Simulation summary

Within r2SCAN+rVV10, Hf0.5Zr0.5O2:K (6.25 cat%) in the monoclinic P21/c phase with compensating V_O on 4.69% of sites (zero stress, one Hf15Zr15K2O61 special quasirandom structure (SQS)) is found to have an effective CN of K of 5.2, an average bond length lav of K of 2.544 angstrom, an effective CN of Hf of 6.5, an average bond length lav of Hf of 2.118 angstrom, an effective CN of Zr of 6.4 and an average bond length lav of Zr of 2.130 angstrom.